- Mg2TiSiN4 (space group Pmn21): r2SCAN distance to the next valence band 0.00 eV
- monoclinic Cu₂NiO₄ (space group C2/c, #15): HSE06 theoretical band gap 1.57 eV